First-principles data

r2SCAN molecular dynamics gives one impact of a neutral 35 eV Ar atom on rearranged form of amorphous SiO2 with F (incident along the normal, aimed at a point 0.1 Å from the middle of the widest gap between the top atoms, on a line that passes 1.84 Å from F 0.5 Å below the top and 1.56 Å from O 1.2 Å below the top, slab at 0 K) (remark: the total energy wasn't well conserved; one trajectory, not a mean; a learned potential made the glass) a residual kinetic energy of the retained atoms when the run ends at 489 fs of 8.52 eV, an increase in potential energy at the end of the 489 fs run of 8.59 eV and an energy dissipated by the damping representing the surrounding solid by the end of the 489 fs run of 17.80 eV.
r2SCAN molecular dynamics gives one impact of a neutral 8 eV He atom on pristine tungsten (100) surface (incident along the normal, on a line that passes 1.45 Å from W at the top and 1.35 Å from W 1.5 Å below the top, slab at 0 K) (remark: one trajectory, not a mean) a residual kinetic energy of the retained atoms when the run ends at 177 fs of 1.41 eV, an increase in potential energy at the end of the 177 fs run of 1.85 eV and an energy dissipated by the damping representing the surrounding solid by the end of the 177 fs run of 0.40 eV.
r2SCAN molecular dynamics predicts that one impact of a neutral 15 eV Ar atom on fluorinated monoclinic HfO2(-111) surface with 18.3 F atoms per nm² (incident along the normal, aimed at a point 0.1 Å from the highest atom, which is F, on a line that passes 0.08 Å from F 1.8 Å above the top and 0.69 Å from Hf at the top, slab at 0 K) (remark: the total energy wasn't well conserved; one trajectory, not a mean) has a residual kinetic energy of the retained atoms when the run ends at 177 fs of 5.50 eV, an increase in potential energy at the end of the 177 fs run of 7.42 eV and an energy dissipated by the damping representing the surrounding solid by the end of the 177 fs run of 1.93 eV.
r2SCAN molecular dynamics gives one impact of a neutral 6.8 eV Xe atom on pristine platinum (111) surface (angle to normal: 45°, impact parameters: 1.71 Å and 0.47 Å (two top-layer Pt atoms), slab temperature: 0 K) (remark: one trajectory, not a mean) a residual kinetic energy of the retained atoms when the run ends at 410 fs of 0.90 eV, an increase in potential energy at the end of the 410 fs run of 0.92 eV and an energy dissipated by the damping representing the surrounding solid by the end of the 410 fs run of 0.53 eV.
r2SCAN molecular dynamics predicts that one impact of a neutral 25 eV Ar atom on initially bare Cu(111), after adding 9.1 Cl per nm² (incident along the normal, on a line that passes 0.30 Å from Cu 0.5 Å below the top and 1.30 Å from Cu 2.5 Å below the top, slab at 0 K) (remark: one trajectory, not a mean) has a residual kinetic energy of the retained atoms when the run ends at 202 fs of 5.84 eV, an increase in potential energy at the end of the 202 fs run of 8.53 eV and an energy dissipated by the damping representing the surrounding solid by the end of the 202 fs run of 7.81 eV.
r2SCAN molecular dynamics gives one impact of a neutral 25 eV Xe atom on single layer of MoS2 (incident along the normal, on a line that passes 1.44 Å from S at the top and 1.89 Å from S at the top, slab at 0 K) (remark: one trajectory, not a mean) a residual kinetic energy of the retained atoms when the run ends at 325 fs of 7.62 eV, an increase in potential energy at the end of the 325 fs run of 8.33 eV and an energy dissipated by the damping representing the surrounding solid by the end of the 325 fs run of 1.54 eV.
r2SCAN molecular dynamics predicts that one impact of a neutral 5 eV H atom on F/Si(100)-(2×1) (two F per dimer, one on each atom) (incident along the normal, on a line that passes 1.31 Å from Si 2.5 Å below the top and 0.63 Å from Si 3.9 Å below the top, slab at 0 K) (remark: one trajectory, not a mean) has a residual kinetic energy of the retained atoms when the run ends at 108 fs of 0.46 eV, an increase in potential energy at the end of the 108 fs run of 0.44 eV and an energy dissipated by the damping representing the surrounding solid by the end of the 108 fs run of 0.02 eV.